Computed values

## otherwise H-terminated Si(110), band of the symmetric Ge-H stretch of GeH3 bonded to Si (one mode per cell) at the reacting site after the step GeH4(g) → GeH3* + H* (at two bonded surface atoms (bare Si and bare Si)), in-plane cell area of 1.3 nm²
r²SCAN+rVV10 results
remark: the product may have lower forms
harmonic vibrational wavenumber ν̃: 2113 cm^-1
Morse estimate of the anharmonic vibrational wave number: 2036 cm^-1
harmonic wavenumber with deuterium substituted for hydrogen: 1499 cm^-1

## gas-phase dissociative ionization e⁻ + InMe(NMe3) → InMe + NMe3⁺ + 2 e⁻
r²SCAN-D4//ωB97X-D3(BJ) results
remark: not checked against measurements
thermochemical threshold at 0 K: 7.97 eV

## gas-phase dissociative ionization e⁻ + TeH(iPr) → TeH + iPr⁺ + 2 e⁻
PBE0-D3(BJ)//ωB97X-D3(BJ) results
remark: not checked against measurements
thermochemical threshold at 0 K: 9.37 eV

## amorphous In-Ga-Zn oxide (In:Ga:Zn = 1:1:2), O atom (bonded to 2 Ga and 1 Zn at 1.81 to 2.02 Å), defect-free, quenched sample 2
r²SCAN with semicore states results
remark: such values missed their lab check; a learned potential made the glass
¹⁷O C_Q: 5.19 MHz

## amorphous In-Ga-Zn oxide (In:Ga:Zn = 4:2:3), Ga atom (bonded to 4 O at 1.85 to 1.92 Å) (the lower in coupling of 2 such), defect-free, quenched sample 2
r²SCAN with semicore states results
remark: such values missed their lab check; a learned potential made the glass
⁷¹Ga quadrupole coupling C_Q (eQV_zz/h): -23.2 MHz

## antipolar orthorhombic Pbca ZrO2 with a gadolinium cation fraction of 6.25% and a compensating oxygen-vacancy concentration of 1.56% of O sites, epitaxially strained to the (111) plane of the polar phase at -1% biaxial strain, in its own lowest-energy orientation, single Zr30Gd2O63 SQS
r²SCAN results
remark: not checked against measurements
energy referenced to the polar Pca21 film: -3.5 meV per formula unit

## NH2/NH-terminated amorphous Si3N4 (4.3 NH2/nm², 4.3 NH/nm²), reaction CoCp(CO)2 → CoC7H5O2* (in which the surface's Si-N bond parts; CoCp(CO)2 = dicarbonyl(cyclopentadienyl)cobalt), A = 1.16 nm² per cell
r²SCAN+rVV10 results
remark: not checked against measurements; its edge-sharing tetrahedra may be unusually reactive; one patch of a glass that a learned potential made; the slab has a lower form
annealed-surface reaction energy, separated reactants to adsorbed products: -0.81 eV

## zinc-blende ZnSe [F-43m], Ag on Zn's site
r²SCAN results
r_min(Ag–Se), charge state q = 0: 2.57 Å
off-centre displacement of the Ag atom at charge 0: 0.01 Å
r_min(Ag–Se), charge state q = -1: 2.56 Å
off-centre displacement of the Ag atom at charge -1: 0.06 Å

## TiSi2 [Fddd, No. 70], neutral v_Ti, Ti chemical potential set to that of the pure element
r²SCAN+rVV10 on rescaled r²SCAN geometries results
remark: not checked against measurements
defect formation enthalpy ΔHf: 4.3 eV

## hydroxylated bixbyite Y2O3(111) (3.1 bridging OH/nm²) after adsorption of 4.1 HF/nm², surface area of 1.94 nm² per cell
r²SCAN+rVV10 results
vacuum potential energy step change from the unmodified surface, relative to the deep-slab potential: -0.15 eV

## MoTe2 (2H polytype, P63/mmc) containing 5.4×10²⁰ Re atoms per cm³ on 4.17% of its Mo lattice sites, bulk layered crystal, periodic array of neutral dopants, at the undoped r2SCAN+rVV10 lattice, site symmetry mm2, no spin-orbit coupling
LAK on r²SCAN+rVV10 geometries results
remark: not checked against measurements; another form is close in energy, and other methods may prefer it; one dopant per cell can't show mixed charge states
number of mobile carriers per dopant in the bands of the host: 0.00

## bare, unpassivated (100) TiN, Br atom (bonded to Hf, and to Ti of the surface; one of 4 alike) of intact adsorbed HfBr4, adsorbed at an areal density of 0.86/nm²
r²SCAN on r²SCAN+rVV10 geometries results
ground-state Bader charge of Br: -0.65 e
net Bader charge of the core-ionized bromine atom, core-hole charge included: -0.03 e
screening electrons gained by the adsorbate with the core hole (Bader count, which overstates charge transfer): 0.62